Calculated properties

BaSrH2Br4 [Pm] was studied in rSCAN (remark: doubtful: it includes the strain energy of another functional's geometry), where its energy of mixing from BaHBr2 and SrHBr2 in the Pm structure equals -0.579 meV/atom.